Simulation summary

Compound	Symmetry	Case	Theory	Remark	Result
MnZrO3	R3c	neutral He interstitial, 40-atom cell	r²SCAN	-	net magnetic moment of the simulation cell (spin only) 0.000 Bohr magnetons; maximum local spin moment 4.467 Bohr magnetons
ordered Mg$_{0.5}$Cd$_{0.25}$Zn$_{0.25}$Se	P3m1	neutral missing Cd atom, 32-atom cell	GGA-PBEsol	doubtful	net magnetic moment of the simulation cell (spin only) 0.106 Bohr magnetons; maximum local spin moment 0.031 Bohr magnetons
Y$_{2}$SiMoO$_{8}$	C2	neutral Mo self-interstitial, 24-atom cell	LAK	doubtful: the moment doesn't fit the electron count, so bands are partly filled on this k-mesh	net magnetic moment of the simulation cell (spin only) 0.870 Bohr magnetons; maximum local spin moment 1.031 Bohr magnetons
chalcopyrite CuBSe$_{2}$	-	Pt dopant on a Cu site, 1 in 10	r²SCAN	-	net magnetic moment of the simulation cell (spin only) 1 Bohr magnetons; maximum local spin moment 0.395 Bohr magnetons
BaMgB2O5	#5	Rb dopant on a Ba site (Rb(Ba)), 1 of 6 replaced	r2SCAN+D4	-	net magnetic moment of the simulation cell (spin only) 1 Bohr magnetons; maximum local spin moment 0.075 Bohr magnetons
stannite Cu$_{2}$HgSnSe$_{4}$	I$\bar{4}$2m	Cr dopant on a Cu site, 1 in 8	GGA-PBEsol	doubtful: the moment doesn't fit the electron count, so bands are partly filled on this k-mesh	net magnetic moment of the simulation cell (spin only) 4.593 Bohr magnetons; maximum local spin moment 3.533 Bohr magnetons
Ag$_{2}$AlBO$_{4}$	I$\bar{4}$	Pb dopant on an Al site, 1 in 4	r2SCAN+rVV10	-	net magnetic moment of the simulation cell (spin only) 0.926 Bohr magnetons; maximum local spin moment 0.117 Bohr magnetons
CsK$_{2}$RhO$_{2}$	I4/mmm	neutral K on the Cs site, 30-atom cell	r2SCAN+D3(BJ)-ATM	-	net magnetic moment of the simulation cell (spin only) 10 Bohr magnetons; maximum local spin moment 1.182 Bohr magnetons
SrCrO4	I41/a	V substituting for Cr, 25% V	GGA-PBEsol	-	net magnetic moment of the simulation cell (spin only) 1 Bohr magnetons; maximum local spin moment 0.176 Bohr magnetons
magnesium boronitride (Mg$_{3}$BN$_{3}$)	P4/mmm	Cu dopant on a B site, 1 in 8	v2-sregTM	-	net magnetic moment of the simulation cell (spin only) 2 Bohr magnetons; maximum local spin moment 0.168 Bohr magnetons
BaTl$_{2}$Cr$_{2}$O$_{8}$	R$\bar{3}$m	neutral Ba self-interstitial, 26-atom cell	GGA-PBEsol	-	net magnetic moment of the simulation cell (spin only) 2 Bohr magnetons; maximum local spin moment 0.640 Bohr magnetons
MoVS$_{2}$Se$_{2}$	P$\bar{6}$m2	Bi dopant on a Mo site, 1 in 4	HSEsol	-	net magnetic moment of the simulation cell (spin only) 8.273 Bohr magnetons; maximum local spin moment 1.411 Bohr magnetons
TiCoCuSn	F-43m	Bi substituting for Sn, 1 in 8	GGA-PBEsol	-	net magnetic moment of the simulation cell (spin only) 0.972 Bohr magnetons; maximum local spin moment 0.199 Bohr magnetons
MnPt$_{8}$	I4/mmm	Ni dopant on a Pt site (next to 1 Mn and 11 Pt), 1 in 24	r2SCAN+rVV10	doubtful	net magnetic moment of the simulation cell (spin only) 16.89 Bohr magnetons
Bi$_{2}$Sb$_{4}$Se$_{3}$Te$_{6}$	P3m1	Ti dopant on a Bi site (next to 6 Te), 1 in 6	r2SCAN+D3(BJ)	-	net magnetic moment of the simulation cell (spin only) 0.999 Bohr magnetons; maximum local spin moment 0.938 Bohr magnetons
GaAl3As4	I-42m	neutral As vacancy, 32-atom cell	TM	doubtful: the moment doesn't fit the electron count, so bands are partly filled on this k-mesh	net magnetic moment of the simulation cell (spin only) 0.698 Bohr magnetons; maximum local spin moment 0.091 Bohr magnetons
strontium metasilicate (SrSiO$_{3}$)	Pm$\bar{3}$m	Re dopant on a Si site, 1 in 8	GGA-PBEsol	-	net magnetic moment of the simulation cell (spin only) 3 Bohr magnetons; maximum local spin moment 1.489 Bohr magnetons
PdCuGaO$_{4}$	Imma	neutral missing Pd atom, 28-atom cell	r2SCAN+D3(BJ)-ATM	-	net magnetic moment of the simulation cell (spin only) 4 Bohr magnetons; maximum local spin moment 0.633 Bohr magnetons
VMo2TaS8	P-6m2	neutral S interstitial, 36-atom cell	HSE06+D3(BJ)	doubtful: the cells may differ in a second way, such as a distortion that only some of them made, so their differences needn't come from the stated change	net magnetic moment of the simulation cell (spin only) 5.719 Bohr magnetons; maximum local spin moment 1.159 Bohr magnetons
CsKSeF$_{6}$	P312	neutral H interstitial defect, 27-atom cell	r²SCAN	-	net magnetic moment of the simulation cell (spin only) 1 Bohr magnetons; maximum local spin moment 0.380 Bohr magnetons
Na$_{2}$SnBr$_{4}$	Cmmm	In dopant on a Sn site, 1 in 4	SCAN+rVV10	-	net magnetic moment of the simulation cell (spin only) 1.001 Bohr magnetons; maximum local spin moment 0.353 Bohr magnetons
dilithium metasilicate (Li$_{2}$SiO$_{3}$)	Cmc2$_{1}$	neutral Li on the Si site, 36-atom cell	MS2	-	net magnetic moment of the simulation cell (spin only) 3 Bohr magnetons; maximum local spin moment 0.755 Bohr magnetons
24R-carborundum	-	Re dopant on a Si site (site 6 of 8), 12.5% Re	AM05	doubtful: the moment doesn't fit the electron count, so bands are partly filled on this k-mesh	net magnetic moment of the simulation cell (spin only) 0.654 Bohr magnetons; maximum local spin moment 0.396 Bohr magnetons
Cd$_{4}$Zn$_{3}$SeTe$_{6}$	R3m	Sb dopant on a Te site (site 3 of 6), 1 in 18	GGA-PBEsol	doubtful: the moment doesn't fit the electron count, so bands are partly filled on this k-mesh	net magnetic moment of the simulation cell (spin only) 0.555 Bohr magnetons; maximum local spin moment 0.088 Bohr magnetons